{"compound": "MoSeS", "space_group": "#164", "method": "r2SCAN+rVV10", "bulk modulus [GPa]": 51}